Calculated properties

compound & system & method & remark & result \\
\hline
Ir(EtCp)(cod) adsorbed on Ir(211) precovered with 7.7 CO per nm² & 1.82 nm² cell, cod: 1,5-cyclooctadiene & rev-vdW-DF2 & - & net Bader charge on the adsorbate 0.51 e; work function change on adsorption -1.44 eV; highest harmonic wavenumber of the adsorbate 3190 cm-1 \\
SiH(NMe2)3 adsorbed on hydroxylated monoclinic HfO2(001), with 7.6 bridging OH per nm² & non-dissociative adsorption, θ = 0.95 nm⁻² & r2SCAN+rVV10 & - & net Bader charge on the adsorbate 0.08 e; vacuum level shift on adsorption -0.81 eV \\
CH2CH2OH(ads) on Mo(110) with an initial acetylacetonate coverage of 2.3 per nm² & 1.75 nm² cell, acac: acetylacetonate & rev-vdW-DF2 & the layer has a lower arrangement that the search missed & net Bader charge on the adsorbate -0.45 e; work function change on adsorption -0.32 eV; highest harmonic wavenumber of the adsorbate 3552 cm-1 \\
TaBr on Si-terminated TaSi2(10-12) with 3.9 Cl atoms per nm² preadsorbed & cell cross-section 1.53 nm^2 & rev-vdW-DF2 & the layer rearranges into a higher form than its reference, and a lower one may exist & net Bader charge on the adsorbate 0.53 e; work function change on adsorption 0.27 eV; highest harmonic wavenumber of the adsorbate 257 cm-1 \\
CH3CH2I adsorbed on Ru(0001) precovered with 2.5 acac per nm² & 1.59 nm² cell, acac: acetylacetonate & rev-vdW-DF2 & - & net Bader charge on the adsorbate 0.13 e; work function change on adsorption 0.09 eV; highest harmonic wavenumber of the adsorbate 3035 cm-1 \\
SiMe4 adsorbed on Ge(100)-(2×1), with one OH and one H on each dimer, and every OH on the same side of the row & non-dissociative adsorption, θ = 0.78 nm⁻² & r2SCAN+rVV10 & - & net Bader charge on the adsorbate 0.00 e; vacuum level shift on adsorption -0.08 eV \\
Al(CH3CH(CH2)CH3)(acac) adsorbed on Al/Cu-terminated η2-CuAl(001) (axes b < c < a) & acac: acetylacetonate & rev-vdW-DF2 & - & net Bader charge on the adsorbate -1.10 e; work function change on adsorption (one adsorbate per 1.48 nm²) -0.30 eV; highest harmonic wavenumber of the adsorbate 3063 cm-1 \\
BCl3/TiO2-terminated tetragonal SrTiO3(001) (clean) & non-dissociative adsorption, θ = 0.83 nm⁻² & r2SCAN+rVV10 & the real surface's reconstruction is left out & net Bader charge on the adsorbate 0.08 e; vacuum level shift on adsorption 0.76 eV \\
atomic Cl adsorbed on Al/Ir-terminated IrAl(110) precovered with 6.8 Al(CH3) per nm² & 1.02 nm² cell & rev-vdW-DF2 & the layer rearranges into a higher form than its reference, and a lower one may exist; an adsorbed state may be short-lived & net Bader charge on the adsorbate -0.66 e; work function change on adsorption 0.49 eV; highest harmonic wavenumber of the adsorbate 201 cm-1 \\
EtOH adsorbed on bare anatase TiO2(001) & coverage 0.78 per nm², intact & r2SCAN+rVV10 & the real surface's reconstruction is left out; the surface is metastable, as it has a lower form; at best metastable, as a reacted form is lower in r2SCAN+rVV10; a bond of the surface opens & net Bader charge on the adsorbate 0.09 e; vacuum level shift on adsorption -0.39 eV \\
XeF2 adsorbed on bare hexagonal La2O3(0001) & non-dissociative adsorption, θ = 0.83 nm⁻² & r2SCAN+rVV10 & at best metastable, as a reacted form is lower in r2SCAN+rVV10 & net Bader charge on the adsorbate -0.04 e; vacuum level shift on adsorption -0.06 eV \\
Al(CH3)2Cl adsorbed on Al-terminated γ-TiAl(110) precovered with 4.4 N(CH3)2 per nm² & cell cross-section 1.37 nm^2 & rev-vdW-DF2 & - & net Bader charge on the adsorbate -0.02 e; work function change on adsorption 0.22 eV; highest harmonic wavenumber of the adsorbate 3018 cm-1 \\
RuCp2 adsorbed on fluorinated bixbyite Y2O3(111), with 9.3 F per nm² & non-dissociative adsorption, θ = 0.52 nm⁻² & r2SCAN+rVV10 & one of several forms of this termination & net Bader charge on the adsorbate 0.05 e; vacuum level shift on adsorption -0.37 eV \\
atomic O adsorbed on Rh(211) precovered with 7.9 O per nm² & 1.78 nm² cell & rev-vdW-DF2 & the layer rearranges into a higher form than its reference, and a lower one may exist & net Bader charge on the adsorbate -0.72 e; work function change on adsorption -0.01 eV; highest harmonic wavenumber of the adsorbate 504 cm-1 \\
HI adsorbed on Si-terminated MnP-type RhSi(011) (axes b < a < c) precovered with 8.8 I per nm² & 1.58 nm² cell & rev-vdW-DF2 & - & net Bader charge on the adsorbate -0.03 e; work function change on adsorption 0.10 eV; highest harmonic wavenumber of the adsorbate 1958 cm-1 \\
atomic H adsorbed on Ni-terminated δ-Ni2Si(100) (axes b < a < c) precovered with 2.9 PF3 per nm² & 1.05 nm² cell & rev-vdW-DF2 & - & net Bader charge on the adsorbate -0.22 e; work function change on adsorption 0.03 eV; highest harmonic wavenumber of the adsorbate 1299 cm-1 \\
RuO4 on Al-terminated RuAl(100) with 16.7 H atoms per nm² preadsorbed & cell cross-section 1.07 nm^2 & rev-vdW-DF2 & the surface itself rearranges; the layer rearranges into a higher form than its reference, and a lower one may exist & net Bader charge on the adsorbate -5.17 e; work function change on adsorption -0.29 eV; highest harmonic wavenumber of the adsorbate 566 cm-1 \\
TDMAZ on clean Pt(111) & non-dissociative adsorption, θ = 0.94 nm⁻² & r2SCAN+rVV10 & - & net Bader charge on the adsorbate 0.64 e; work function change on adsorption -1.87 eV \\
Zr(NEtMe)4 adsorbed on Si(111), with one Cl on each top Si atom & non-dissociative adsorption, θ = 0.65 nm⁻² & r2SCAN+rVV10 & the gap nearly closes, so it's sensitive to the cell and method & net Bader charge on the adsorbate 0.06 e; vacuum level shift on adsorption -0.17 eV \\
adsorbed OH on bare Nb(110) & non-dissociative adsorption, θ = 0.81 nm⁻² & r2SCAN+rVV10 & - & net Bader charge on the adsorbate -0.73 e; work function change on adsorption -0.36 eV; magnitude of the adsorbate's Hirshfeld spin moment 0.00 μB \\
atomic N adsorbed on GaN(0001), with H on three in four of the top Ga atoms & coverage of 0.95 nm⁻² & r2SCAN+rVV10 & the slab has an unscreened polarization field; at best metastable, as a reacted form is lower in r2SCAN+rVV10; a bond of the surface opens & net Bader charge on the adsorbate -0.74 e; vacuum level shift on adsorption -0.04 eV; magnitude of the adsorbate's Hirshfeld spin moment 0.60 μB \\
SiH2(NHtBu)2 adsorbed on W(110), with half a layer of O in threefold hollows (2×1) & coverage 0.59 per nm², intact & r2SCAN+rVV10 & at best metastable, as a reacted form is lower in r2SCAN+rVV10 & net Bader charge on the adsorbate 0.17 e; work function change on adsorption -0.95 eV \\
EtSH adsorbed on graphite(0001) & non-dissociative adsorption, θ = 0.77 nm⁻² & r2SCAN+rVV10 & - & net Bader charge on the adsorbate 0.00 e; work function change on adsorption 0.20 eV \\
Si2H6 adsorbed on Si-terminated PtSi(011) (axes b < a < c) precovered with 3.8 CH2CHCH2 per nm² & cell cross-section 1.58 nm^2 & rev-vdW-DF2 & - & net Bader charge on the adsorbate 0.00 e; work function change on adsorption 0.02 eV; highest harmonic wavenumber of the adsorbate 2167 cm-1 \\
Al(N(CH3)2)3 adsorbed on Al/Sc-terminated Al3Sc(111) precovered with 2.5 (Cp) per nm² & 2.03 nm² cell & rev-vdW-DF2 & the surface itself rearranges & net Bader charge on the adsorbate -0.62 e; work function change on adsorption -0.15 eV; highest harmonic wavenumber of the adsorbate 3057 cm-1 \\
SiHI2 adsorbed on Si-terminated Mo3Si(110) precovered with 3.0 CO per nm² & 1.35 nm² cell & rev-vdW-DF2 & - & net Bader charge on the adsorbate -0.22 e; work function change on adsorption -0.21 eV; highest harmonic wavenumber of the adsorbate 2068 cm-1 \\
ZnEt2 adsorbed on chlorinated α-Al2O3(0001), with 5.1 terminal Cl and 5.1 bridging OH per nm² & non-dissociative adsorption, θ = 0.73 nm⁻² & r2SCAN+rVV10 & - & net Bader charge on the adsorbate -0.01 e; vacuum level shift on adsorption 0.02 eV \\
Ru/Si-terminated CsCl-type RuSi(110) precovered with 14.4 Si per nm², with SiH2I2 adsorbed & cell cross-section 0.97 nm^2 & rev-vdW-DF2 & - & net Bader charge on the adsorbate 0.00 e; work function change on adsorption -0.12 eV; highest harmonic wavenumber of the adsorbate 2186 cm-1 \\
AsH3 on hydroxylated β-phase Ga2O3(010), 5.8 terminal and 5.8 bridging OH per nm² & non-dissociative adsorption, θ = 0.73 nm⁻² & r2SCAN+rVV10 & - & net Bader charge on the adsorbate 0.07 e; vacuum level shift on adsorption -0.16 eV \\
WF6 adsorbed on a bare InAs(110) slab & non-dissociative adsorption, θ = 0.64 nm⁻² & r2SCAN+rVV10 & - & net Bader charge on the adsorbate -0.57 e; vacuum level shift on adsorption 0.45 eV \\
SiMe3Cl adsorbed on AlN(10-10), with one OH on each top Al and one H on each top N & non-dissociative adsorption, θ = 1.08 nm⁻² & r2SCAN+rVV10 & the surface is metastable, as it has a lower form & net Bader charge on the adsorbate 0.01 e; vacuum level shift on adsorption -0.50 eV \\
Si2Cl6 adsorbed on Si-terminated tetragonal MoSi2(112) precovered with 3.0 (Cp) per nm² & cell cross-section 1.65 nm^2 & rev-vdW-DF2 & the search may have missed a lower arrangement of the layer & net Bader charge on the adsorbate -0.02 e; work function change on adsorption -0.10 eV; highest harmonic wavenumber of the adsorbate 594 cm-1 \\